DFT results

(0001) surface of β-Si3N4 bearing 6.0 NH2 and 6.0 NH per square nanometer, band of the rock of NH2 bonded to N (mixed with the bend of NH bonded to Mo and N; wag of NH2 bonded to two Si; one mode per cell) at the reacting site after the step N-MoF5* + N2H4 → N-MoF4(NHNH2)* + HF (earlier: MoF6 binds at N-H and loses F as HF; one surface proton had also moved), in-plane cell area of 1.5 nm²; GGA-PBEsol (remark: not checked against measurements; the product may have lower forms); surface-normal component of the infrared intensity per cell 7.6 km/mol
amorphous In-Ga-Zn oxide (In:Ga:Zn = 4:2:3), O atom (bonded to 2 In, 1 Ga and 1 Zn; 3.50 Å from the defect) at an O vacancy with one H 2.7 Å away (charge -1; as H on metal; the missing O was bonded to 1 In, 1 Ga and 1 Zn; the metals nearest to the vacant site are Zn at 1.8 Å, In at 1.8 Å, In at 2.8 Å, In at 2.9 Å and Ga at 3.1 Å); r²SCAN (remark: such values missed their lab check; a learned potential made the glass; metals trap two of the electrons, and in HSE06 such forms are almost never as stable as charge +1); ¹⁷O quadrupolar coupling constant C_Q 3.22 MHz; EFG asymmetry parameter η 0.61
clean anatase TiO2(101), C atom (bonded to O and Co; one of 2 alike) of intact adsorbed CoCp(CO)2, surface coverage 0.86 nm⁻²; r2SCAN+rVV10; C–O bond length 1.15 Å; C–Co bond length 1.73 Å; height h above the top non-H atom of the adsorbate-free slab 2.6 Å
amorphous phase of In-Ga-Zn-O with 3:1:1 cation stoichiometry, O atom (bonded to 2 In and 1 Zn at 2.00 to 2.12 Å), undefected host, quenched structure no. 7; r2SCAN with semicore states (remark: such values missed their lab check; a learned potential made the glass); ¹⁷O quadrupolar coupling constant C_Q 5.41 MHz
AlCl at Al-terminated ZrAl3(110) (D0₂₃ phase); r2SCAN+rVV10//rev-vdW-DF2 (remark: the same calculation in rev-vdW-DF2 missed its lab check on binding energies; some starts fell apart, so it may be short-lived); harmonic Gibbs free energy of adsorption at 10 Pa and 200 °C -1.18 eV; harmonic Gibbs free energy of adsorption at 10 Pa and 300 °C -0.95 eV; harmonic Gibbs free energy of adsorption at 10 Pa and 400 °C -0.73 eV
amorphous Al2O3 between TiN(001) electrodes with 5.2 more O per nm², O vacancy (2.1 Å into the amorphous Al2O3 from the electrode's outer plane; nearest its centre are O at 2.0 Å, Al at 2.1 Å and Ti at 2.3 Å) in a stack; PBEsol on r2SCAN geometries (remark: atoms' shifts narrowly missed their lab check; one small model of the interface; the stack has a lower, rebuilt form); mean initial-state O 1s core-electron binding energy shift (ΔCEBE) induced by the defect on 2 atoms lying 3.1 Å from its centre, the lower in value of 2 classes at that radius 0.11 eV; defect-induced chemical shift of the oxygen 1s binding energy (initial state, one atom, higher-valued of 2 environments at 3.1 Å from the defect centre) 0.35 eV; initial-state N 1s XPS shift produced by the defect at a single atomic site 3.1 Å from its center 0.18 eV; initial-state O 1s BE shift due to the defect for the atom with the lower of 2 distinct values 3.2 Å from its center 0.05 eV; defect-induced chemical shift of the oxygen 1s binding energy (initial state, one atom, higher-valued of 2 environments at 3.2 Å from the defect centre) 0.37 eV; initial-state Ti 2p XPS shift produced by the defect at a single atomic site 3.2 Å from its center 0.50 eV
[ZnBr2(H2O)2](aq), tetrahedral, S = 0; ωB97M-V/SMD//B3LYP-D4 with no outer waters; Zn–Br Wiberg BO 0.30; Zn–OH2 Wiberg bond index 0.11
hydrogen loss from adsorbed CH2CHCHC (CH2CHCHC* → CHCHCHC* + H*) on the Ni/Si-terminated NiSi(010) slab with bulk axes b < a < c; harmonic transition-state theory on RPBE//rev-vdW-DF2 (remark: the surface itself rearranges); base-10 logarithm of the per-site reverse rate constant in s⁻¹ at 300 °C and unit coverages 5.9
Sb_4 on clean W-terminated WC(0001), lowest-energy structure lying parallel to the surface; r2SCAN+rVV10; shortest Sb-Sb distance in the cluster 3.55 Å; minimum distance to surface W atoms 2.74 Å; Σq_Bader over the cluster atoms -1.12 e; Hirshfeld-partitioned net spin moment on the supported cluster 0.0 μ_B; cluster–support adhesion energy, E_adh (gas-phase cluster fixed in the adsorbed geometry as reference, positive for binding) 16.50 eV
Ho-doped polar orthorhombic HfO2 (Pca2₁) with Ho on 12.5% of cation sites and charge-compensating vacancies on 3.12% of O sites, zero stress, single Hf28Ho4O62 SQS, homogeneous polarization switching via the tetragonal phase; r2SCAN+rVV10 (remark: this method missed its lab check; real films switch at far lower fields); E_c,int from the path's maximum slope, forward direction 9.8 MV/cm; intrinsic coercive field from the maximum slope of the switching path, backward 2.9 MV/cm
Cl-passivated 2×1 Si(100) surface with each dimer atom capped by a single Cl, one impact of a neutral 75 eV Ar atom, impinging along the normal, 0.1 Å off the middle of the widest gap between top atoms, lateral distances 1.90 Å to Si sitting 1.2 Å below the top and 0.15 Å to Si sitting 2.5 Å below the top, 0 K slab, depths referenced to the host's top atom (positive below, negative above); r2SCAN molecular dynamics (remark: the slab is thin for this impact; one trajectory, not a mean); projectile depth d(t = 0.7 fs) -4.61 Å; projectile depth d(t = 4.1 fs) -3.96 Å; projectile depth d(t = 7.5 fs) -3.31 Å; projectile depth d(t = 10.9 fs) -2.66 Å; projectile depth d(t = 14.4 fs) -2.01 Å; projectile depth d(t = 17.8 fs) -1.36 Å
reaction Sc(N(CH3)2)3* → Sc(N(CH3)2)2* + N(CH3)2* on Al/Sc-terminated Al3Sc(111) precovered with 6.9 CH3 per nm², in-plane cell area 2.03 nm²; RPBE//rev-vdW-DF2 (remark: getting through the layer probably has a higher barrier); E_TS relative to the gas-phase reactant 2.54 eV